Simulation summary

| Formula | Functional | Remark | Reaction energy at infinite separation of the adsorbed species [eV] |
|---|---|---|---|
| reaction Ti(CH3CH(CH3)O)* → Ti(CH3CH(CH2)O)* + H* on Si/Ti-terminated C54-TiSi2(131) (axes a < b < c) | rev-vdW-DF2 | this method puts whole depositions too far uphill | 0.36 |
| the reaction CH2CH2N(CH2)CH2* → CH2CHN(CH2)CH2* + H* on Al-terminated Ni2Al3(10-11) | r2SCAN+rVV10//rev-vdW-DF2 | not checked against measurements | 0.07 |